Simulation summary

- amorphous InGaZnO$_4$ generated with a cooling rate of 270 K/ps, O atom (bonded to 1 In, 1 Ga and 1 Zn; 3.78 Å from the defect) at interstitial H (charge -1; as a hydroxyl; nearest metals Zn at 2.1 Å, Ga at 2.3 Å, Ga at 2.5 Å, In at 2.9 Å and In at 3.2 Å): r2SCAN meta-GGA (remark: such values missed their lab check; a learned potential made the glass; metals trap two of the electrons, and in HSE06 such forms are almost never as stable as charge +1; includes a lasting rearrangement of the glass) nuclear quadrupole coupling constant C_Q of ¹⁷O 6.32 MHz, asymmetry η$_Q$ of the quadrupole coupling tensor 0.17